compound & case & functional & remark & result \\
\hline
CHCHCCHCHCHO adsorbed on the Rh(100) surface & - & rev-vdW-DF2 & - & Bader charge on the adsorbate (net) -0.89 e; adsorption-induced work function change at a coverage of one adsorbate per 1.16 nm² -0.67 eV; highest unscaled harmonic adsorbate frequency ω_max 2998 cm^-1 \\
OOH(ads) on C2H5-precovered Ru(0001) with a C2H5 areal density of 5.9 × 10^14 cm⁻² & slab cell with a surface area of 1.02 nm² & rev-vdW-DF2 & an adsorbed state may be short-lived & Bader charge on the adsorbate (net) -0.59 e; Δφ on adsorption 0.09 eV; highest unscaled harmonic adsorbate frequency ω_max 3591 cm^-1 \\
atomic F adsorbed on Si-terminated IrSi(011) (axes b < a < c) precovered with 5.1 F per nm² & 1.57 nm² cell & rev-vdW-DF2 & the surface itself rearranges; the layer rearranges into a higher form than its reference, and a lower one may exist; an adsorbed state may be short-lived & Bader charge on the adsorbate (net) -0.84 e; Δφ on adsorption 0.06 eV; highest unscaled harmonic adsorbate frequency ω_max 657 cm^-1 \\
Si2H6 adsorbed on Si-terminated NiSi2(111) precovered with 7.8 CO per nm² & 1.15 nm² cell & rev-vdW-DF2 & the surface itself rearranges; the layer rearranges into a lower form than its reference; the layer has a lower arrangement that the search missed; the layer is metastable & Bader charge on the adsorbate (net) 0.04 e; Δφ on adsorption -0.20 eV; highest unscaled harmonic adsorbate frequency ω_max 2183 cm^-1 \\
acetylacetone (enol) adsorbed on Ge(111), with one H on each top Ge atom & not dissociated, surface concentration 0.80E14 cm-2 & r2SCAN+rVV10 & - & Bader charge on the adsorbate (net, positive for electron loss) -0.01 e; shift in the local vacuum level above the surface upon adsorption -0.46 eV \\
HBr on Si-terminated tetragonal WSi2(112) with 6.4 preadsorbed Br atoms per nm² & slab cell with a surface area of 1.24 nm² & rev-vdW-DF2 & the surface itself rearranges; the layer has a lower arrangement that the search missed & Bader charge on the adsorbate (net) -0.02 e; Δφ on adsorption 0.16 eV; highest unscaled harmonic adsorbate frequency ω_max 2380 cm^-1 \\
Ni(iPr-dad)2 adsorbed on Al/Ni-terminated NiAl(110) precovered with 21.9 Ni per nm² & 1.64 nm² cell, iPr-dad: 1,4-diisopropyl-1,4-diazabutadiene & rev-vdW-DF2 & - & Bader charge on the adsorbate (net) -0.42 e; Δφ on adsorption -1.62 eV; highest unscaled harmonic adsorbate frequency ω_max 3108 cm^-1 \\
Co(tmeda)Cl2 adsorbed on Si-terminated CoSi2(111) precovered with 8.1 H per nm² & 1.49 nm² cell, tmeda: tetramethylethylenediamine & rev-vdW-DF2 & an adsorbed state may be short-lived; it may split as it lands; the layer has a lower arrangement that the search missed & Bader charge on the adsorbate (net) -0.76 e; Δφ on adsorption -0.76 eV; highest unscaled harmonic adsorbate frequency ω_max 3059 cm^-1 \\
PH3 adsorbed on hydroxylated MgO(111), with 13.1 bridging OH per nm² & coverage 1.09 per nm², intact & r2SCAN+rVV10 & - & Bader charge on the adsorbate (net, positive for electron loss) 0.01 e; shift in the local vacuum level above the surface upon adsorption 0.03 eV \\
CH3 adsorbed on the Ir-precovered (15.6 nm⁻²), Al/Ir-terminated (110) surface of IrAl & slab cell with a surface area of 1.02 nm² & rev-vdW-DF2 & an adsorbed state may be short-lived & Bader charge on the adsorbate (net) -0.08 e; Δφ on adsorption -0.25 eV; highest unscaled harmonic adsorbate frequency ω_max 3009 cm^-1 \\
CH4 adsorbed on the clean Ag(111) surface & not dissociated, surface concentration 0.87E14 cm-2 & r2SCAN+rVV10 & - & Bader charge on the adsorbate (net, positive for electron loss) -0.02 e; ΔΦ -0.11 eV \\
H2O(ads) on CH2CHCH2-precovered Ir(211) with a CH2CHCH2 areal density of 1.8 × 10^14 cm⁻² & slab cell with a surface area of 1.09 nm² & rev-vdW-DF2 & - & Bader charge on the adsorbate (net) 0.07 e; Δφ on adsorption -0.04 eV; highest unscaled harmonic adsorbate frequency ω_max 3517 cm^-1 \\
HCl on Cl-precovered Mo(321) (7.2 Cl/nm²) & slab cell with a surface area of 1.11 nm² & rev-vdW-DF2 & - & Bader charge on the adsorbate (net) -0.01 e; Δφ on adsorption -0.01 eV; highest unscaled harmonic adsorbate frequency ω_max 2755 cm^-1 \\
SiH2Cl2 adsorbed on Si-terminated NbSi2(10-12) precovered with 3.9 N(CH3)2 per nm² & 1.53 nm² cell & rev-vdW-DF2 & an adsorbed state may be short-lived; it may split as it lands & Bader charge on the adsorbate (net) -0.01 e; Δφ on adsorption 0.27 eV; highest unscaled harmonic adsorbate frequency ω_max 2213 cm^-1 \\
SiFI adsorbed on the (110) facet of Mo5Si3 with Si as the terminating layer & - & rev-vdW-DF2 & - & Bader charge on the adsorbate (net) -0.23 e; adsorption-induced work function change at a coverage of one adsorbate per 1.01 nm² 0.46 eV; highest unscaled harmonic adsorbate frequency ω_max 796 cm^-1 \\
CCCHCCF2 on the θ-CuAl2(101) surface terminated by Al and Cu & - & rev-vdW-DF2 & - & Bader charge on the adsorbate (net) -3.32 e; adsorption-induced work function change at a coverage of one adsorbate per 1.41 nm² 0.02 eV; highest unscaled harmonic adsorbate frequency ω_max 3044 cm^-1 \\